DFT results

scalar-relativistic Hartree-Fock run on an isolated pair of neutral Pd and La atoms, lowest electronic state found, classical scattering by the repulsive part of the potential, by centre-of-mass energy (remark: not checked against measurements) finished: diffusion cross-section Q⁽¹⁾ at E = 100 eV = 5.18 Å², diffusion cross-section Q⁽¹⁾ at E = 300 eV = 3.48 Å², diffusion cross-section Q⁽¹⁾ at E = 1000 eV = 2.03 Å², diffusion cross-section Q⁽¹⁾ at E = 3000 eV = 1.10 Å²
scalar-relativistic PBE0 run on pair of neutral Se and In atoms in vacuum, classical trajectories on the repulsive branch of the lowest potential curve found, at the stated c.m. energy (remark: not checked against measurements) finished: diffusion cross-section Q⁽¹⁾ at E = 100 eV = 4.67 Å², diffusion cross-section Q⁽¹⁾ at E = 300 eV = 3.00 Å², diffusion cross-section Q⁽¹⁾ at E = 1000 eV = 1.69 Å², diffusion cross-section Q⁽¹⁾ at E = 3000 eV = 0.881 Å²